| formula | space group | system | theory | remark | result |
|---|---|---|---|---|---|
| hydrogenated amorphous silicon (a-Si:H) containing 10% hydrogen (H12Si108 supercell) | - | reaction Si-Si + H2 → Si-H + H-Si of one molecule with one Si-Si bond, one Si–Si bond (2.37 Å) chosen for a low-lying TS, with 4 Si around the attacked atom and 4 Si around the leaving atom, whose other bonds lie at 84°, 121° and 131° to it | PBE0-D3(BJ) on r2SCAN+rVV10 geometries | the same calculation in r2SCAN+rVV10 missed its lab check on reaction energies; a learned potential made the glass; some cells of the glass have a lower form | reaction energy (from the free gas and the empty glass, negative if favourable) 0.02 eV |
| ZrAl3 | I4/mmm, #139 | Ti replacing Al (Ti_Al), Al on 4d in the ideal crystal, tetragonal D0_23 polymorph | DFT (r2SCAN) | - | relaxation volume (200-site supercell) 3.7 Å³; distance from the defect atom to the nearest Al atom 2.83 Å; Bader charge of the Ti defect atom 0.88 e |
| ML SnS (SnS structure) | - | under -4% biaxial strain, relaxed from a polar initial structure | r2SCAN+rVV10 | not checked against measurements | 2D stress along the armchair axis (positive if tensile) -1.25 N/m; 2D stress along the zigzag axis (positive if tensile) -2.51 N/m |
| antipolar orthorhombic (Pbca) ZrO2 with Co on 3.12% of the cation sites and compensating vacancies on 1.56% of the O sites | - | stress-free, one quasi-random Zr31CoO63 cell | DFT (PBEsol) | not checked against measurements | shortest edge of the pseudocubic cell 5.018 Å; middle edge of the pseudocubic cell 5.079 Å; longest edge of the pseudocubic cell 5.240 Å |
| hydroxylated rutile SnO2(110), with 4.7 terminal OH and 4.7 bridging OH per nm², after adsorbing 4.7 HCl per nm² | - | A = 1.29 nm² per surface cell | r2SCAN+rVV10 | sensitive to the slab's thickness | mean Bader charge before the modification (surface O bonded to 1 H of the added atoms) -1.24 e; mean Bader charge after the modification (surface O bonded to 1 H of the added atoms) -1.24 e |
| gaseous vinyltrimethylsilane (SiMe3(vinyl)) | - | C atom (bonded to 2 H and C), single molecule in vacuum | r2SCAN+rVV10 | - | bond length C-H 1.09 Å; bond length C-C 1.33 Å |
| HfO2(001) (monoclinic, hydroxylated, 7.6 bridging OH/nm²) | - | band of the bend of OH bonded to two Hf (the 2nd highest in wavenumber of 3 such; one mode per cell) at the reacting site before the step O-H* + SiMe3(NMe2) → O-SiMe3* + HNMe2, A_cell = 1.1 nm² | rev-vdW-DF2 | such values missed their lab check in r2SCAN+rVV10 | harmonic wavenumber 689 cm-1 |
| a-InGaZnO4 (cooling rate 270 K/ps) | - | Zn atom (bonded to 4 O at 1.90 to 2.08 Å), melt-quench model no. 6, without defects | r2SCAN with semicore states | such values missed their lab check; a learned potential made the glass; the sign means little, as η is near 1 | quadrupole coupling C_Q of ⁶⁷Zn 29.3 MHz |